Calculations on diaspore (AlO(OH)) with HSE06 yield a calculated smallest valence-to-conduction band separation at the same k-point of 7.63 eV and a bandgap calculated with spin–orbit coupling (SOC) of 7.63 eV.
Calculations on triclinic V3O5F (P-1) with r2SCAN+U yield a calculated smallest valence-to-conduction band separation at the same k-point of 0.73 eV.
Calculations on monoclinic KCu2Sc3Se6 (potassium copper scandium selenide) (C2/m) with HSE06 yield a calculated smallest valence-to-conduction band separation at the same k-point of 1.83 eV and a bandgap calculated with spin–orbit coupling (SOC) of 1.48 eV.
With r2SCAN+U+rVV10, we obtain for triclinic KCu2CrCl8 (potassium copper chromium chloride) (P-1) a calculated smallest valence-to-conduction band separation at the same k-point of 1.36 eV.
With GW (G0W0@HSE06), we obtain for tetragonal Ba3In2O5Te (P4/mmm) a calculated smallest valence-to-conduction band separation at the same k-point of 1.53 eV, a Z(VBM) of 0.80 and a Z factor at the conduction band edge of 0.83.
With r²SCAN, we obtain for orthorhombic CeTh2N4 (cerium thorium nitride) (Pbam) a calculated smallest valence-to-conduction band separation at the same k-point of 1.59 eV and a bandgap calculated with spin–orbit coupling (SOC) of 1.18 eV.
Calculations on monoclinic CdS2O7 (P21/c) with HSE06 yield a calculated smallest valence-to-conduction band separation at the same k-point of 6.34 eV and a bandgap calculated with spin–orbit coupling (SOC) of 6.32 eV.
With HSE06, we obtain for tetragonal HgBr (mercury bromide) (I4/mmm) a calculated smallest valence-to-conduction band separation at the same k-point of 3.42 eV, a bandgap calculated with spin–orbit coupling (SOC) of 2.73 eV and a calculated spin-orbit-corrected direct band-gap energy of 3.41 eV.